Calculated properties

Within HSE06, ilmenite-type LiNbO3 [R-3] is found to have a magnetization M of 0.00 μ_B/atom.
Li3Zn2SbO6 [C2/m] was studied in r2SCAN, where its electron density-of-states effective mass equals 0.43 m_e, its density of states effective mass of holes m_dh equals 4.77 m_e, its minimum interband spacing to the next-higher band over near-edge electron states equals 3.23 eV, its effective electron mass m_n* in the direction of lowest mass equals 0.41 m_e, its maximum directional electron effective mass equals 0.50 m_e and its splitting between the spin-up and spin-down conduction band minima equals 0.00 eV.